Task: estimate the transition-state theory on RPBE//r2SCAN+rVV10 result for the reaction O-H* + Si2Cl6 → O-SiCl3* + SiHCl3 (first ligand exchange; SiCl3 = trichlorosilyl) on α-cristobalite SiO₂(101) surface with 4.9 single silanol groups/nm² (in-plane supercell area of 1.63 nm²) (remark: r2SCAN+rVV10 missed its lab check on barriers; a higher saddle may lie on the way).
Answer: log10 of the rate of crossing the barrier in s⁻¹ (from the gas at 1 Torr, per free site, 100 °C) -28.6, log10 of the rate of crossing the barrier in s⁻¹ (from the gas at 1 Torr, per free site, 200 °C) -22.6, log10 of the rate of crossing the barrier in s⁻¹ (from the gas at 1 Torr, per free site, 300 °C) -18.8 and log10 of the rate of crossing the barrier in s⁻¹ (from the gas at 1 Torr, per free site, 400 °C) -16.0

Q: What does transition-state theory on RPBE//r2SCAN+rVV10 give for the reaction CH4(g) + H* → CH3* + H2(g) (exchange with a surface group; the two bonds swap partners) at a surface Si atom on H-covered 4H-SiC(0001) (A = 0.98 nm² per surface cell) (remark: not checked against measurements)?
A: The log10 of the rate of crossing the barrier in s⁻¹ (from the gas at 1 Torr, per free site, 1100 °C) is -10.2, the log10 of the rate of crossing the barrier in s⁻¹ (from the gas at 1 Torr, per free site, 1350 °C) is -8.0 and the log10 of the rate of crossing the barrier in s⁻¹ (from the gas at 1 Torr, per free site, 1600 °C) is -6.3.

Q: What does transition-state theory on rev-vdW-DF2//r2SCAN+rVV10 give for the etch step (*Si)3SiBr + HF(g) → (*Si)3SiF + HBr(g) (HF replacing Br) on Br-covered Si(111) with one adatom bound to each topmost Si (simulation cell of 1.15 nm²) (remark: r2SCAN+rVV10 missed its lab check on barriers; a higher saddle may lie on the way)?
A: The log10 of the rate of crossing the barrier in s⁻¹ (from the gas at 1 Torr, per free site, 25 °C) is -20.1, the log10 of the rate of crossing the barrier in s⁻¹ (from the gas at 1 Torr, per free site, 250 °C) is -10.4, the log10 of the rate of crossing the barrier in s⁻¹ (from the gas at 1 Torr, per free site, 600 °C) is -5.1, the log10 of the rate constant of crossing the barrier in s⁻¹ (from the adsorbed state, 25 °C) is -14.1 and the log10 of the rate constant of crossing the barrier in s⁻¹ (from the adsorbed state, 250 °C) is -3.5.

Q: What does transition-state theory on HSE06-D3(BJ)//r2SCAN+rVV10 with a CCSD(T) cluster correction give for the reaction SiHCl3(g) → SiHCl2* + Cl* (dissociative adsorption; SiHCl2 goes to the Ge atom and Cl to the Si atom) at two bonded surface atoms (bare Si and bare Ge) on H-terminated Si(110) except at the reaction site (A = 1.25 nm² per surface cell) (remark: r2SCAN+rVV10 missed its lab check on barriers)?
A: The log10 of the rate of crossing the barrier in s⁻¹ (from the gas at 1 Torr, per free site, 400 °C) is 0.7, the log10 of the rate of crossing the barrier in s⁻¹ (from the gas at 1 Torr, per free site, 600 °C) is 0.8, the log10 of the rate of crossing the barrier in s⁻¹ (from the gas at 1 Torr, per free site, 800 °C) is 0.9, the log10 of the rate of crossing the barrier in s⁻¹ (from the gas at 1 Torr, per free site, 1000 °C) is 1.0, the log10 of the rate constant of crossing the barrier in s⁻¹ (from the adsorbed state, 400 °C) is 8.9 and the log10 of the rate constant of crossing the barrier in s⁻¹ (from the adsorbed state, 600 °C) is 9.5.

Task: estimate the transition-state theory on HSE06-D3(BJ)//r2SCAN+rVV10 result for the etch step (*Ge)3GeH + HBr(g) → (*Ge)2GeHBr + *GeH (HBr breaking the Ge-Ge back bond) on Ge(111), with one H on each top Ge atom (1.25 nm² cell) (remark: r2SCAN+rVV10 missed its lab check on barriers).
Answer: log10 of the rate of crossing the barrier in s⁻¹ (from the gas at 1 Torr, per free site, 25 °C) -21.3, log10 of the rate of crossing the barrier in s⁻¹ (from the gas at 1 Torr, per free site, 250 °C) -10.8, log10 of the rate of crossing the barrier in s⁻¹ (from the gas at 1 Torr, per free site, 600 °C) -5.0, log10 of the rate constant of crossing the barrier in s⁻¹ (from the adsorbed state, 25 °C) -15.3 and log10 of the rate constant of crossing the barrier in s⁻¹ (from the adsorbed state, 250 °C) -3.4

Task: estimate the transition-state theory on rev-vdW-DF2//r2SCAN+rVV10 result for the etch step HBr(g) → Br (on 3 Ag) + H (on 3 Ag) (HBr breaking its H-Br bond) on bare Ag(111) (1.15 nm² cell) (remark: not checked against measurements).
Answer: log10 of the rate of crossing the barrier in s⁻¹ (from the gas at 1 Torr, per free site, 25 °C) 4.6, log10 of the rate of crossing the barrier in s⁻¹ (from the gas at 1 Torr, per free site, 250 °C) 4.2, log10 of the rate of crossing the barrier in s⁻¹ (from the gas at 1 Torr, per free site, 600 °C) 4.2, log10 of the rate constant of crossing the barrier in s⁻¹ (from the adsorbed state, 25 °C) 9.7, log10 of the rate constant of crossing the barrier in s⁻¹ (from the adsorbed state, 250 °C) 10.8 and log10 of the rate constant of crossing the barrier in s⁻¹ (from the adsorbed state, 600 °C) 11.4

Q: What does transition-state theory on RPBE//r2SCAN+rVV10 give for the etch step CF4(g) → CF3 (on 1 Cu) + F (on 2 Cu) (CF4 breaking its C-F bond) on adsorbate-free Cu(100) (surface area of 1.01 nm² per cell) (remark: not checked against measurements)?
A: The log10 of the rate of crossing the barrier in s⁻¹ (from the gas at 1 Torr, per free site, 25 °C) is -28.8, the log10 of the rate of crossing the barrier in s⁻¹ (from the gas at 1 Torr, per free site, 250 °C) is -14.7 and the log10 of the rate of crossing the barrier in s⁻¹ (from the gas at 1 Torr, per free site, 600 °C) is -6.9.

Q: What does transition-state theory on RPBE//r2SCAN+rVV10 give for the etch step CH2F2(g) → CH2F (on 1 O and 1 Sr) + F (on 2 Sr) (CH2F2 breaking its C-F bond) on adsorbate-free, SrO-terminated (001) slab of tetragonal SrTiO₃ (surface area of 1.21 nm² per cell) (remark: not checked against measurements)?
A: The log10 of the rate of crossing the barrier in s⁻¹ (from the gas at 1 Torr, per free site, 25 °C) is -29.6, the log10 of the rate of crossing the barrier in s⁻¹ (from the gas at 1 Torr, per free site, 250 °C) is -16.1 and the log10 of the rate of crossing the barrier in s⁻¹ (from the gas at 1 Torr, per free site, 600 °C) is -8.7.

Task: estimate the transition-state theory on ωB97M-V//r2SCAN+rVV10 with a CCSD(T) cluster correction result for the etch step (*N)2(*NH)Si(NH2) + HF(g) → (*N)(*NH)SiF(NH2) + *NH (HF breaking the Si-N back bond (to *N), with a neighbouring group of the surface as the proton's relay) on β-Si₃N₄(0001) with 6.0 × 10^14 cm⁻² NH₂ and 6.0 × 10^14 cm⁻² NH (surface area of 1.50 nm² per cell) (remark: r2SCAN+rVV10 missed its lab check on barriers).
Answer: log10 of the rate of crossing the barrier in s⁻¹ (from the gas at 1 Torr, per free site, 25 °C) -23.6, log10 of the rate of crossing the barrier in s⁻¹ (from the gas at 1 Torr, per free site, 250 °C) -12.5, log10 of the rate of crossing the barrier in s⁻¹ (from the gas at 1 Torr, per free site, 600 °C) -6.6, log10 of the rate constant of crossing the barrier in s⁻¹ (from the adsorbed state, 25 °C) -22.9, log10 of the rate constant of crossing the barrier in s⁻¹ (from the adsorbed state, 250 °C) -7.7 and log10 of the rate constant of crossing the barrier in s⁻¹ (from the adsorbed state, 600 °C) 0.3